1. α-cristobalite SiO2(101) with 4.9 single silanols per nm², band of the Hf-N stretch of N bonded to two C and Hf (mixed with the rock of CH3 bonded to C; one mode per cell) at the reacting site before the step O-Hf(NEtMe)(OH)2* + H2O → O-Hf(OH)3* + HNEtMe (earlier: Hf(NEtMe)4 binds at O-H and loses NEtMe as HNEtMe, then H2O replaces the grafted group's NEtMe with OH, releasing HNEtMe (twice)), 1.6 nm² cell: PBEsol mean length of the stretching bonds 2.009 Å